crystal & system & method & minimum nonbonded H(ads)···Ir(surf) distance [Å] & largest C-H bond length change, adsorbed minus free molecule [Å] \\
\hline
CH$_4$ adsorbed on the clean Ir(111) surface & coverage 0.98 per nm², intact & r2SCAN+rVV10 & 2.88 & 0.006 \\